First-principles data

aqueous [TiF5(OH)]²⁻, octahedral, singlet | B3LYP-D4/C-PCM with 12 explicit outer waters | d_avg(Ti–F): 1.912 Å | d_avg(Ti–OH): 1.856 Å | number of H-bonds donated to outer-shell waters: 1 | number of H-bonds accepted by the solute from the outer waters: 8
aqueous [TiOF3(OH)]²⁻, square pyramidal, singlet | B3LYP-D4/C-PCM with 12 explicit outer waters | d_avg(Ti–F): 1.914 Å | average Ti=O bond length: 1.699 Å | d_avg(Ti–OH): 1.934 Å | number of H-bonds donated to outer-shell waters: 1 | number of H-bonds accepted by the solute from the outer waters: 8
aqueous species TiF₆²⁻, singlet octahedral complex | B3LYP-D4/C-PCM with 12 explicit outer waters | d_avg(Ti–F): 1.881 Å | number of H-bonds donated to outer-shell waters: 0.00 | number of H-bonds accepted by the solute from the outer waters: 8